Computed values

According to PBEsol, randomly placed Ge atoms on Ir sites in Ir (Fm-3m) (12.0 per 100 lattice sites) has a density of states at the Fermi level of 0.86 states/(eV atom).

At the rev-vdW-DF2 level, HF adsorbed on Si-terminated HfSi(210) (axes b < c < a) (remark: this method missed its lab check) shows an adsorption energy (negative if bound) of -0.64 eV.

According to binary-encounter-Bethe (BEB) theory on Hartree-Fock orbitals with an ωB97M-V threshold, gaseous SbS2 (name: antimony disulfide) (remark: not checked against measurements; its ionization threshold is unsure) has a total electron-impact ionization cross section at 10 eV of 0.265 Å² and a total electron-impact ionization cross section at 12 eV of 1.37 Å².

According to HISS + transition-state theory with a kT/h prefactor, a Si dangling bond back-bonded to three O atoms near the interface of SiO2 on Si0.75Ge0.25(001) strained to Si (3.6 Å into the amorphous SiO2 from interface 2, total charge 0, reaction: Si• + H2S → Si-SH + H) (remark: one path at one site in one model; not checked against measurements) has a log10 of the zero-point-corrected reverse rate per second (at 125 °C) of 10.0 and a log10 of the zero-point-corrected reverse rate per second (at 400 °C) of 11.4.

According to PBEsol on HSE06 geometries, the (Cu_i + Mg_Al) complex in corundum (Al2O3) (charge +1, spin 1/2, about C1 symmetry, nucleus: O with 3 Al at 1.87 to 2.08 Å, 1 Cu at 1.94 Å and 1 Mg at 2.08 Å, 1.94 Å from the atom with the most spin) (remark: the sign means little, as η is near 1) has a quadrupole coupling eQVzz/h of ¹⁷O of -2.61 MHz.

At the r2SCAN+rVV10 level, MeSH adsorbed on bare monoclinic ZrO2(-111) (non-dissociative adsorption, θ = 0.75 nm⁻²) (remark: at best metastable, as a reacted form is lower in r2SCAN+rVV10) shows a deformation energy of the surface of 0.16 eV, a deformation energy of the adsorbate of 0.05 eV, an interaction energy of the deformed adsorbate and surface of -1.26 eV, a nonlocal dispersion term of the adsorption energy of -0.27 eV, a zero-point energy change on adsorption of 0.05 eV and a highest harmonic wavenumber of the adsorbate of 3143 cm-1.

At the HSE06-D3(BJ)//r2SCAN+rVV10 level, the reaction O-ZrI3* + H2O → O-ZrI2(OH)* + HI (co-reactant's ligand exchange; following O-H* + ZrI4 → O-ZrI3* + HI; the grafted Zr is bonded to one O and one OH of the surface) on α-cristobalite SiO2(101) with 4.9 single silanols per nm² (1.63 nm² cell) (remark: not checked against measurements; includes a rearrangement of the surface) shows an adsorption energy before reaction (negative if bound) of -1.08 eV.

According to ωB97X-D3(BJ), the gas-phase reaction MoO2Cl2 + CH3SH → MoO2(CH3S)Cl + HCl has a reaction entropy at 298 K and 1 bar of -9.8 J/(mol K) and a zero-point contribution to the reaction enthalpy of -4.1 kJ/mol.